Calculated properties

Q: What does ωB97M-V//PBE0-D3(BJ) give for the gas-phase reaction Ru(iPr-amd)2(CO)2 + H2 → RuH(iPr-amd)(CO)2 + HiPr-amd (iPr-amd: N,N'-diisopropylacetamidinato) (remark: not checked against measurements)?
A: The 298 K reaction enthalpy is 69.3 kJ mol⁻¹, the Gibbs energy change on reaction at 298 K and 1 bar is 34 kJ mol⁻¹, the Gibbs energy change on reaction at 500 K and 1 bar is 9 kJ mol⁻¹ and the Gibbs energy change on reaction at 700 K and 1 bar is -14 kJ mol⁻¹.

Q: What does PBE0-D3(BJ) give for the gas-phase reaction GaMe2(OiPr) + H2O → GaMe(OH)(OiPr) + CH4 (remark: not checked against measurements)?
A: The 298 K reaction enthalpy is -66.6 kJ mol⁻¹ and the ΔS_rxn at 298 K and 1 bar is -18 J/(mol K).